First-principles data

r2SCAN meta-GGA run on titanium osmium iridium germanide Ti2OsIr2Ge2 (I-42d) finished: ΔHf = -0.69 eV atom⁻¹
r2SCAN meta-GGA run on Nb7Ir22Zn7 (Pmmm) finished: net magnetization = 0.00 μB/atom
r2SCAN meta-GGA run on NiV3O6 (R3) finished: net magnetization = 0.30 μB/atom
r2SCAN+rVV10 run on CaLa3Ga4 intermetallic (Pmmn), (001)-oriented surface finished: surface energy per unit area = 0.62 J/m^2
r2SCAN meta-GGA run on Zr4Au2C3 (R-3m) finished: modulus of rigidity = 86 GPa, elastic modulus (E) = 221 GPa
DFT (PBEsol) run on erbium rhodium boride Er3RhB4 (Pmmm) finished: B0 = 154 GPa
r2SCAN meta-GGA run on Ba3SrSn2RuO10 (P4/nmm) finished: ΔHf = -2.39 eV atom⁻¹
r2SCAN, against HSE06's band edges run on AgCu3I4 (Pnma), interstitial H finished: donor ionization energy = 2.37 eV, acceptor ionisation energy (EA − EV) = 1.14 eV, depth ΔE of the deepest defect level from the closer of Ec and Ev = 1.14 eV, formation energy of H_i⁺ at the VBM = 1.39 eV
r2SCAN meta-GGA run on Bi2MgCdZnI12 (P312) finished: calculated band gap = 2.69 eV
DFT-LDA run on Mo8Si15As (P4mm) finished: B0 = 222 GPa
evGW0 from r2SCAN run on chalcopyrite LiAlTe2 finished: Eg^dir (evGW₀) = 3.87 eV
r2SCAN meta-GGA run on SrScHf2N4 (Imma) finished: B0 = 202 GPa